First-principles data

We ran r²SCAN+rVV10 on tetragonal (P42/nmc) Hf0.5Zr0.5O2 with Ga on 6.25% of the cation sites and compensating vacancies on 1.56% of the O sites (clamped to the polar phase's (111) plane at +1% biaxial strain, in its own lowest orientation, one quasi-random Hf15Zr15Ga2O63 cell) (remark: this method missed its lab check; the tetragonal cell is distorted, and is tetragonal only on average) and found that its mean static permittivity (at fixed strain) is 35.7, its static permittivity normal to the film (at fixed strain, with its fourfold axis at about 55° to the film's normal) is 33.0, its lowest principal static permittivity (at fixed strain) is 19.3, its middle principal static permittivity (at fixed strain) is 41.2 and its highest principal static permittivity (at fixed strain) is 46.8.

When the Ruddlesden–Popper (RP) compound Ba2HfO4 ((001) film biaxially strained by +2%, P42/ncm structure, indexed on the parent RP cell with a ≤ b, single domain, clamped at constant strain, 0 K) is calculated with DFT-PBEsol (remark: not checked against measurements; functionals give different space groups), the mean static permittivity is 44.1, the static permittivity normal to the film is 17.9, the static permittivity along a is 57.2, the static permittivity along b is 57.2 and the static permittivity along c is 17.9.

When HfO2:In,Nb (3.12 and 3.12 cat%, respectively) in the monoclinic P21/c phase (stress-free, Hf30InNbO64 SQS supercell, one configuration) is calculated with DFT (r2SCAN), the mean static permittivity (at fixed strain) is 18.1, the lowest principal static permittivity (at fixed strain) is 14.8, the middle principal static permittivity (at fixed strain) is 18.8 and the highest principal static permittivity (at fixed strain) is 20.6.

We ran DFT (LDA) on tetragonal (P42/nmc) Hf0.5Zr0.5O2:V,N with V at a cation-site fraction of 6.25% and N at an anion-site fraction of 3.12% (stress-free, Hf15Zr15V2O62N2 SQS supercell, one configuration) (remark: the same calculation in r2SCAN+rVV10 missed its lab check; the cell is held, and may deform if free) and found that its mean static permittivity (at fixed strain) is 51.8, its lowest principal static permittivity (at fixed strain) is 20.8, its middle principal static permittivity (at fixed strain) is 52.0 and its highest principal static permittivity (at fixed strain) is 82.6.

When Fe-doped m-HfO2 (P21/c), 12.5 cat% Fe, with 3.12% compensating O vacancies (stress-free, Hf28Fe4O62 SQS supercell, one configuration) is calculated with r²SCAN+rVV10, the mean static permittivity (at fixed strain) is 17.7, the lowest principal static permittivity (at fixed strain) is 15.2, the middle principal static permittivity (at fixed strain) is 18.1 and the highest principal static permittivity (at fixed strain) is 20.0.

We ran r²SCAN+rVV10 on t-ZrO2:Be (P42/nmc) with 9.38% Be on the cation sublattice and 4.69% charge-compensating V_O on the O sublattice (stress-free, Zr29Be3O61 SQS supercell, one configuration) (remark: this method missed its lab check; the tetragonal cell is distorted, and is tetragonal only on average) and found that its mean static permittivity (at fixed strain) is 25.7, its lowest principal static permittivity (at fixed strain) is 24.4, its middle principal static permittivity (at fixed strain) is 25.8 and its highest principal static permittivity (at fixed strain) is 27.0.

We ran DFT-PBEsol on polar orthorhombic (Pca21) HfO2 with Y on 6.25% of the cation sites and Nb on 6.25% of the cation sites ((001) thin film under -2% biaxial strain, one quasirandom Hf28Y2Nb2O64 supercell) (remark: not checked against measurements) and found that its mean static permittivity (at fixed strain) is 21.8, its static permittivity normal to the film (at fixed strain) is 22.5, its mean optical permittivity is 5.25, its static permittivity along the long axis a (at fixed strain) is 19.5, its static permittivity along b (at fixed strain) is 23.5 and its static permittivity along the polar axis c (at fixed strain) is 22.5.

When polar orthorhombic (Pca21) Hf0.5Zr0.5O2 with Gd on 3.12% of the cation sites, Sc on 3.12% of the cation sites and compensating vacancies on 1.56% of the O sites (stress-free, one quasi-random Hf15Zr15GdScO63 cell) is calculated with r²SCAN+rVV10, the mean static permittivity (at fixed strain) is 23.4, the static permittivity along the long axis a (at fixed strain) is 20.2, the static permittivity along b (at fixed strain) is 24.4 and the static permittivity along the polar axis c (at fixed strain) is 25.6.

We ran DFT (LDA) on t-ZrO2:Tm (P42/nmc) with 18.8% Tm on the cation sublattice and 4.69% charge-compensating V_O on the O sublattice (stress-free, Zr26Tm6O61 SQS supercell, one configuration) (remark: the same calculation in r2SCAN+rVV10 missed its lab check; the tetragonal cell is distorted, and is tetragonal only on average; nearer to cubic than to tetragonal) and found that its mean static permittivity (at fixed strain) is 30.8, its lowest principal static permittivity (at fixed strain) is 28.2, its middle principal static permittivity (at fixed strain) is 29.4 and its highest principal static permittivity (at fixed strain) is 34.8.

We ran DFT (r2SCAN) on polar orthorhombic (Pca21) HfO2 with Sr on 6.25% of the cation sites and compensating vacancies on 3.12% of the O sites ((001) film at +2% biaxial strain, one quasi-random Hf30Sr2O62 cell) (remark: not checked against measurements) and found that its mean static permittivity (at fixed strain) is 25.2, its static permittivity normal to the film (at fixed strain) is 26.3, its mean optical permittivity is 4.57, its static permittivity along the long axis a (at fixed strain) is 22.3, its static permittivity along b (at fixed strain) is 26.8 and its static permittivity along the polar axis c (at fixed strain) is 26.3.

When (Y,Gd):Hf0.5Zr0.5O2, tetragonal P42/nmc, 3.12% Y plus 3.12% Gd cation-site substitution with compensating vacancies on 1.56% of O sites (stress-free, Hf15Zr15YGdO63 SQS supercell, one configuration) is calculated with DFT (r2SCAN) (remark: the same calculation in r2SCAN+rVV10 missed its lab check), the mean static permittivity (at fixed strain) is 61.0, the lowest principal static permittivity (at fixed strain) is 20.6, the middle principal static permittivity (at fixed strain) is 71.4 and the highest principal static permittivity (at fixed strain) is 91.0.

We ran r²SCAN+rVV10 with PBEsol's Born charges and ε∞ on (La, Sb) co-doped anatase TiO2 (1 La_Ti + 1 Sb_Ti in 8 f.u.) (most stable configuration found, cell and ions fully relaxed, P1 symmetry, ideal anatase axes (a ≤ b), single-domain response at fixed strain, T = 0 K) (remark: this method missed its lab check; a very soft mode makes the permittivity uncertain along one axis; the cell is polar, so this may be a frozen ferroelectric's response) and found that its mean static permittivity is 44.1, its static permittivity along a is 25.6, its static permittivity along b is 85.3 and its static permittivity along c is 21.3.

We ran DFT (r2SCAN) on polar orthorhombic (Pca21) HfO2 with Gd on 6.25% of the cation sites and compensating vacancies on 1.56% of the O sites ((001) thin film under -3% biaxial strain, one quasirandom Hf30Gd2O63 supercell) (remark: not checked against measurements) and found that its mean static permittivity (at fixed strain) is 20.1, its static permittivity normal to the film (at fixed strain) is 22.3, its mean optical permittivity is 4.70, its static permittivity along the long axis a (at fixed strain) is 17.5, its static permittivity along b (at fixed strain) is 20.4 and its static permittivity along the polar axis c (at fixed strain) is 22.3.

We ran r²SCAN+rVV10 on Sn-doped monoclinic HfO2 (P21/c) with 12.5% of cation sites substituted (stress-free, Hf28Sn4O64 SQS supercell, one configuration) and found that its mean static permittivity (at fixed strain) is 17.1, its lowest principal static permittivity (at fixed strain) is 14.1, its middle principal static permittivity (at fixed strain) is 17.7 and its highest principal static permittivity (at fixed strain) is 19.4.

We ran DFT (r2SCAN) on polar orthorhombic (Pca21) HfO2 with La on 12.5% of the cation sites and compensating vacancies on 3.12% of the O sites ((111) thin film under 0% biaxial strain, one quasirandom Hf28La4O62 supercell) (remark: not checked against measurements) and found that its mean static permittivity (at fixed strain) is 24.5, its static permittivity normal to the film (at fixed strain) is 23.8, its mean optical permittivity is 4.64, its static permittivity along the long axis a (at fixed strain) is 23.2, its static permittivity along b (at fixed strain) is 24.6 and its static permittivity along the polar axis c (at fixed strain) is 25.8.

When HfO2:Sn (polar orthorhombic, Pca2_1) with Sn on 3.12% of cation sites and 1.56% of O sites vacant, the vacancies uncompensated (stress-free, Hf31SnO63 SQS supercell, one configuration) is calculated with DFT-PBEsol (remark: not checked against measurements), the mean static permittivity (at fixed strain) is 22.9, the mean optical permittivity is 5.25, the static permittivity along the long axis a (at fixed strain) is 20.6, the static permittivity along b (at fixed strain) is 24.8 and the static permittivity along the polar axis c (at fixed strain) is 23.3.